Computed values

When LiSbS2 (Pnma) is calculated with r2SCAN+D3(BJ), the onset of strong absorption (10 per μm) is 2.389 eV, the reflectance at 589 nm is 30.58 %, the refractive index at 589 nm is 3.471, the extinction coefficient at 589 nm is 0.096, the refractive index at 193 nm is 1.448 and the extinction coefficient at 193 nm is 1.718.
When orthorhombic Ag2 Ge1 Mg1 Se4 (Ama2) is calculated with DFT (r2SCAN), the onset of strong absorption (10 per μm) is 1.670 eV, the reflectance at 589 nm is 23.49 %, the refractive index at 589 nm is 2.734, the extinction coefficient at 589 nm is 0.593, the refractive index at 193 nm is 2.434 and the extinction coefficient at 193 nm is 1.785.
We ran DFT (r2SCAN) on tetragonal At1 O4 Y3 (P4/mmm) and found that its onset of strong absorption (10 per μm) is 3.948 eV, its reflectance at 589 nm is 15.14 %, its refractive index at 589 nm is 2.274, its extinction coefficient at 589 nm is 0.000, its refractive index at 193 nm is 2.522 and its extinction coefficient at 193 nm is 1.020.
When rhombohedral Ag2 Hf1 O6 S1 (R3) is calculated with DFT (PBEsol), the onset of strong absorption (10 per μm) is 2.676 eV, the reflectance at 589 nm is 18.30 %, the refractive index at 589 nm is 2.475, the extinction coefficient at 589 nm is 0.201, the refractive index at 193 nm is 2.143 and the extinction coefficient at 193 nm is 0.886.
We ran DFT (PBEsol) on tetragonal Ag2 Li2 S4 Ti1 (I-42m) (+2% uniaxial strain along [001]) and found that its onset of strong absorption (10 per μm) is 2.197 eV, its reflectance at 589 nm is 31.78 %, its refractive index at 589 nm is 3.561, its extinction coefficient at 589 nm is 0.282, its refractive index at 193 nm is 2.006 and its extinction coefficient at 193 nm is 0.993.
We ran AK13 on trigonal Be1 Ge1 Na2 P2 (P3m1) (on the lattice of Na2BeGeAs2) and found that its onset of strong absorption (10 per μm) is 2.857 eV, its reflectance at 589 nm is 22.37 %, its refractive index at 589 nm is 2.795, its extinction coefficient at 589 nm is 0.000, its refractive index at 193 nm is 1.664 and its extinction coefficient at 193 nm is 1.702.
We ran DFT (r2SCAN) on triclinic Ag2 Be1 Ge1 S1 Te3 (P1) (on the lattice of BeAg2SnTe3S) and found that its onset of strong absorption (10 per μm) is 1.359 eV, its reflectance at 589 nm is 25.05 %, its refractive index at 589 nm is 2.647, its extinction coefficient at 589 nm is 0.908, its refractive index at 193 nm is 1.662 and its extinction coefficient at 193 nm is 1.926.
We ran DFT (r2SCAN) on monoclinic Nb1 O8 Ta1 Y2 (P2) and found that its onset of strong absorption (10 per μm) is 4.783 eV, its reflectance at 589 nm is 14.30 %, its refractive index at 589 nm is 2.216, its extinction coefficient at 589 nm is 0.000 and its refractive index at 193 nm is 2.409.
When monoclinic Mg4 S1 Se2 Te1 (C2) is calculated with BLYP, the onset of strong absorption (10 per μm) is 3.688 eV, the reflectance at 589 nm is 17.57 %, the refractive index at 589 nm is 2.444, the extinction coefficient at 589 nm is 0.000, the refractive index at 193 nm is 1.941 and the extinction coefficient at 193 nm is 1.776.
We ran DFT (PBEsol) on monoclinic Hg2 S3 Zn1 (Cc) and found that its onset of strong absorption (10 per μm) is 1.962 eV, its reflectance at 589 nm is 28.56 %, its refractive index at 589 nm is 3.185, its extinction coefficient at 589 nm is 0.565, its refractive index at 193 nm is 2.138 and its extinction coefficient at 193 nm is 1.656.
When orthorhombic arsenic trifluoride (Ama2) is calculated with DD-RSH-CAM, the onset of strong absorption (10 per μm) is 10.10 eV, the reflectance at 589 nm is 3.255 %, the refractive index at 589 nm is 1.440, the extinction coefficient at 589 nm is 0.000, the refractive index at 193 nm is 1.531 and the extinction coefficient at 193 nm is 0.000.
We ran DFT (PBEsol) on monoclinic Ag2 Ba1 S1 Se3 Ti1 (Cm) and found that its onset of strong absorption (10 per μm) is 1.299 eV, its reflectance at 589 nm is 27.42 %, its refractive index at 589 nm is 2.979, its extinction coefficient at 589 nm is 0.765, its refractive index at 193 nm is 1.739 and its extinction coefficient at 193 nm is 1.728.
When rhombohedral Hg1 S7 Zn6 (R3m) is calculated with DFT (PBEsol), the onset of strong absorption (10 per μm) is 2.824 eV, the reflectance at 589 nm is 23.02 %, the refractive index at 589 nm is 2.829, the extinction coefficient at 589 nm is 0.198, the refractive index at 193 nm is 2.147 and the extinction coefficient at 193 nm is 2.322.
We ran mBJ on rhombohedral O12 Pb1 Sn1 Sr8 (R-3) (+2% uniaxial strain along [11-20]) and found that its onset of strong absorption (10 per μm) is 3.974 eV, its reflectance at 589 nm is 9.254 %, its refractive index at 589 nm is 1.874, its extinction coefficient at 589 nm is 0.000, its refractive index at 193 nm is 1.980 and its extinction coefficient at 193 nm is 0.782.
We ran DFT (PBEsol) on rhombohedral Cs1 H6 I1 (R-3m) and found that its onset of strong absorption (10 per μm) is 1.896 eV, its reflectance at 589 nm is 37.48 %, its refractive index at 589 nm is 3.627, its extinction coefficient at 589 nm is 1.341, its refractive index at 193 nm is 0.849 and its extinction coefficient at 193 nm is 1.036.
When ScAlPAs (Cm) is calculated with DFT (r2SCAN), the onset of strong absorption (10 per μm) is 1.459 eV, the reflectance at 589 nm is 44.17 %, the refractive index at 589 nm is 4.469, the extinction coefficient at 589 nm is 1.451, the refractive index at 193 nm is 1.519 and the extinction coefficient at 193 nm is 2.316.
We ran HSE06+D3(BJ) on rhombohedral lutetium(III) selenide (R-3m) and found that its onset of strong absorption (10 per μm) is 3.372 eV, its reflectance at 589 nm is 20.59 %, its refractive index at 589 nm is 2.662, its extinction coefficient at 589 nm is 0.000, its refractive index at 193 nm is 2.130 and its extinction coefficient at 193 nm is 1.651.
When trigonal Hf1 Pt1 S8 Sn2 (P3m1) (+2.4% biaxial strain in the (0001) plane) is calculated with B1WC, the onset of strong absorption (10 per μm) is 2.534 eV, the reflectance at 589 nm is 29.94 %, the refractive index at 589 nm is 3.416, the extinction coefficient at 589 nm is 0.049, the refractive index at 193 nm is 2.611 and the extinction coefficient at 193 nm is 1.870.
We ran hybrid DFT (HSE06) on orthorhombic Cd2 Mg1 S4 Sn1 (Imm2) and found that its onset of strong absorption (10 per μm) is 2.447 eV, its reflectance at 589 nm is 24.05 %, its refractive index at 589 nm is 2.889, its extinction coefficient at 589 nm is 0.301, its refractive index at 193 nm is 1.787 and its extinction coefficient at 193 nm is 1.660.
We ran hybrid DFT (HSE06) on rhombohedral Cd1 F3 Na1 (R3c) (+1% uniaxial strain along [11-20]) and found that its onset of strong absorption (10 per μm) is 6.936 eV, its reflectance at 589 nm is 2.499 %, its refractive index at 589 nm is 1.376, its extinction coefficient at 589 nm is 0.000, its refractive index at 193 nm is 1.577 and its extinction coefficient at 193 nm is 0.032.
When tetragonal B1 Li1 Se2 (I-42d) (-1% uniaxial strain along [001]) is calculated with rSCAN, the onset of strong absorption (10 per μm) is 4.155 eV, the reflectance at 589 nm is 20.04 %, the refractive index at 589 nm is 2.621, the extinction coefficient at 589 nm is 0.000, the refractive index at 193 nm is 2.554 and the extinction coefficient at 193 nm is 2.504.
When rhombohedral Ag1 Ca2 Cl6 Li1 (R3) (at 1 GPa) is calculated with hybrid DFT (HSE06), the onset of strong absorption (10 per μm) is 6.862 eV, the reflectance at 589 nm is 7.140 %, the refractive index at 589 nm is 1.729, the extinction coefficient at 589 nm is 0.000, the refractive index at 193 nm is 2.142 and the extinction coefficient at 193 nm is 0.077.
We ran DFT (r2SCAN) on tetragonal ordered Cd0.8Zn0.2S (I-4m2) and found that its onset of strong absorption (10 per μm) is 3.185 eV, its reflectance at 589 nm is 19.55 %, its refractive index at 589 nm is 2.551, its refractive index at 193 nm is 2.377 and its extinction coefficient at 193 nm is 1.745.
We ran DFT (PBEsol) on chalcopyrite CuAlS2 (I-42d) and found that its onset of strong absorption (10 per μm) is 2.964 eV, its reflectance at 589 nm is 24.87 %, its refractive index at 589 nm is 2.986, its extinction coefficient at 589 nm is 0.094, its refractive index at 193 nm is 3.068 and its extinction coefficient at 193 nm is 1.737. As measured, CuAlS2 (I-42d) has a refractive index of 2.4 (chalcopyrite).